| Crystal | Space group | Theory | Result |
|---|---|---|---|
| Nd$_{2}$TeO$_{6}$ | P2$_{1}$2$_{1}$2$_{1}$, orthorhombic | r2SCAN | electrons per atom (filled shells, O 2p) 4.9; band centre from the valence band top (filled shells, O 2p) -1.78 eV |
| C$_{8}$H$_{3}$F$_{2}$NO | P2$_{1}$2$_{1}$2$_{1}$, orthorhombic | r2SCAN+rVV10 | electrons per atom (filled shells, C 2p) 2.5; band centre from the valence band top (filled shells, C 2p) -5.09 eV; electrons per atom (filled shells, H 1s) 0.7; band centre from the valence band top (filled shells, H 1s) -6.03 eV; electrons per atom (filled shells, O 2p) 4.6; band centre from the valence band top (filled shells, O 2p) -3.39 eV |
| AgMnTe3 | C2/c | r2SCAN+rVV10 | electrons per atom (filled shells, Ag 4d) 9.8; band centre from the Fermi level (filled shells, Ag 4d) -4.69 eV; electrons per atom (filled shells, Mn 3d) 5.4; band centre from the Fermi level (filled shells, Mn 3d) -3.56 eV; electrons per atom (filled shells, Te 5s) 1.9; band centre from the Fermi level (filled shells, Te 5s) -11.57 eV |
| C8H8BrNOTe | C2/c | r2SCAN+rVV10 | electrons per atom (filled shells, C 2p) 2.8; band centre from the valence band top (filled shells, C 2p) -4.78 eV; electrons per atom (filled shells, H 1s) 0.6; band centre from the valence band top (filled shells, H 1s) -4.97 eV; electrons per atom (filled shells, O 2p) 4.2; band centre from the valence band top (filled shells, O 2p) -4.88 eV |
| Ba$_{2}$GdMoO$_{6}$ | C2/m, monoclinic | r2SCAN+U | electrons per atom (filled shells, Mo 4d) 3.4; band centre from the valence band top (filled shells, Mo 4d) -4.81 eV; electrons per atom (filled shells, O 2p) 5.0; band centre from the valence band top (filled shells, O 2p) -3.35 eV |
| Ti$_{6}$AuAs$_{2}$ | P$\bar{6}$2m, hexagonal | r2SCAN | electrons per atom (filled shells, Ti 3d) 3.0; band centre from the Fermi level (filled shells, Ti 3d) -1.49 eV; electrons per atom (filled shells, Au 5d) 9.3; band centre from the Fermi level (filled shells, Au 5d) -6.12 eV; electrons per atom (filled shells, As 4s) 1.6; band centre from the Fermi level (filled shells, As 4s) -11.95 eV |
| La$_{6}$RhIr$_{2}$Au | R3, rhombohedral | r2SCAN | electrons per atom (filled shells, La 5d) 2.0; band centre from the Fermi level (filled shells, La 5d) -2.20 eV; electrons per atom (filled shells, La 4f) 0.2; band centre from the Fermi level (filled shells, La 4f) -2.20 eV; electrons per atom (filled shells, Rh 4d) 8.3; band centre from the Fermi level (filled shells, Rh 4d) -2.66 eV |
| Fr4Pa3Si4O17 | C2/m | r2SCAN | electrons per atom (filled shells, Pa 6d) 1.6; band centre from the Fermi level (filled shells, Pa 6d) -6.43 eV; electrons per atom (filled shells, Pa 5f) 1.5; band centre from the Fermi level (filled shells, Pa 5f) -4.27 eV; electrons per atom (filled shells, Si 3p) 0.9; band centre from the Fermi level (filled shells, Si 3p) -7.51 eV |